Calculated properties

polar orthorhombic (Pca21) ZrO2 with Sn on 6.25% of the cation sites, (001) film at -2% biaxial strain, one quasi-random Zr30Sn2O64 cell, uniform polarization reversal with the polar and spacer layers swapping roles | HSE06 on r²SCAN+rVV10 geometries (remark: not checked against measurements) | ferroelectric switching barrier 41.4 meV per formula unit
cleavage of the Cd–Se bond by HF in water for the Cd(OH)(H2O)2-SeH cluster model of CdSe, 3 further explicit waters, etchant at 1 mol/L, a path on which the metal first binds the new group | PBE0-D3(BJ)/SMD//B3LYP-D4 (remark: this method missed its lab check; the change with temperature is unreliable; the metal has fewer neighbors than in many solids, so may react far more easily than its film; the metal may hold too few waters; ωB97M-V's barriers on metals are below measured ones) | log10 of the pseudo-first-order Eyring rate constant per bond in s⁻¹ at 80 °C and 1 mol/L etchant 1.7